amorphous-phase Rh$_{35}$Al$_{65}$, melt-and-quench method | DFT-PBEsol (remark: a learned potential made the glass) | Rh–Rh distance of closest approach: 2.69 Å | shortest Rh–Al distance: 2.33 Å | Al–Al distance of closest approach: 2.50 Å